formula; symmetry; method; density of electronic states at εF [per eV per atom]
NiCuZn2; No. 225; r²SCAN; 0.37
YPdIn2; No. 107; r²SCAN; 0.36
CrFeNi2; No. 119; r²SCAN; 0.73
BaLaMnS4; No. 63; r²SCAN; 0.13